DFT results

At the r2SCAN+rVV10 level, antifluorite sodium selenide (T/K = 300) shows a frequency ω at which the normalized cumulative κ_L reaches 50% of 65 cm⁻¹ and a frequency ω at which the normalized cumulative κ_L reaches 90% of 158 cm⁻¹.
At the r2SCAN+SOC level, n-type carriers in lithium propionate (C3H5LiO2) [P2_1/c, #14] shows a Seebeck coefficient at 900 K and a carrier concentration of 1e+18 cm⁻³ of -766 μV K⁻¹, a Seebeck coefficient at 900 K and a carrier concentration of 1e+19 cm⁻³ of -568 μV K⁻¹, a Seebeck coefficient at 900 K and a carrier concentration of 1e+20 cm⁻³ of -370 μV K⁻¹ and a Seebeck coefficient at 900 K and a carrier concentration of 1e+21 cm⁻³ of -178 μV K⁻¹.
At the r2SCAN level, ordered BeTe0.5Se0.5 [P-4m2, #115] shows an average energy of the polar longitudinal-optic modes of 64 meV.
At the HSE06+SOC level, ordered Bi2Te0.5S2.5 [C2/m, #12] shows a zero-doping Seebeck coefficient at 300 K in the third most conductive principal direction of 685 μV K⁻¹, a zero-doping Seebeck coefficient at 600 K in the third most conductive principal direction of 452 μV K⁻¹ and a zero-doping Seebeck coefficient at 900 K in the third most conductive principal direction of 365 μV K⁻¹.
According to r2SCAN+U, TiVO4 [Cm] has a barrier height for polarisation switching, upper bound of 660 meV per atom.
According to r2SCAN+SOC, holes in the valence band of tetragonal lanthanum vanadate has a Seebeck coefficient at 900 K and a carrier concentration of 1e+18 cm⁻³ of 867 μV K⁻¹, a Seebeck coefficient at 900 K and a carrier concentration of 1e+19 cm⁻³ of 669 μV K⁻¹, a Seebeck coefficient at 900 K and a carrier concentration of 1e+20 cm⁻³ of 470 μV K⁻¹ and a Seebeck coefficient at 900 K and a carrier concentration of 1e+21 cm⁻³ of 273 μV K⁻¹.
According to r2SCAN+U, Mn4OF6 [P4_2/nmc, #137] has an average phonon frequency of the Mn atoms of 190 cm⁻¹, an average phonon frequency of the O atoms of 425 cm⁻¹ and an average phonon frequency of the F atoms of 261 cm⁻¹.
According to r2SCAN+SOC, electrons in La3NbO7 [Pnma] has a Seebeck coefficient at 300 K and a carrier concentration of 1e+18 cm⁻³ of -658 μV K⁻¹, a Seebeck coefficient at 300 K and a carrier concentration of 1e+19 cm⁻³ of -460 μV K⁻¹, a Seebeck coefficient at 300 K and a carrier concentration of 1e+20 cm⁻³ of -264 μV K⁻¹ and a Seebeck coefficient at 300 K and a carrier concentration of 1e+21 cm⁻³ of -79 μV K⁻¹.